| formula | space group | method | T<sub>ord</sub> (fit to magnetic orders) [K] |
|---|---|---|---|
| Cr2Se2IBr | P3m1 | r²SCAN+rVV10 fit to orders, Monte Carlo | 333 |
| GdBrCl | P63mc | r²SCAN+rVV10 fit to orders, Monte Carlo | 327 |
| MnNBr | #59 | r²SCAN+rVV10 fit to orders, Monte Carlo | 200 |
| CrSeBr | #164 | r²SCAN+rVV10 fit to orders, Monte Carlo | 308 |